r2SCAN+rVV10 run on RuO4 adsorption on TiN(111) carrying a complete O overlayer in the positions of the next N plane, molecularly adsorbed at 1.08 per nm² (remark: an idealized termination; a bond of the surface opens) finished: closest bonding distance of adsorbate O to surface Ti = 1.73 Å, largest Δr(Ru–O) upon adsorption = 0.275 Å
r2SCAN+rVV10 run on EtOH adsorbed on fluorinated rutile TiO2(110), with 5.2 terminal F and 5.2 bridging F per nm², molecularly adsorbed at 0.87 per nm² (remark: the surface is metastable, as it has a lower form) finished: closest bonding distance of adsorbate O to surface Ti = 2.20 Å, shortest H···F hydrogen-bond distance (adsorbate O-H donor) = 1.69 Å, largest Δr(C–O) upon adsorption = 0.027 Å, largest Δr(O–H) upon adsorption = 0.020 Å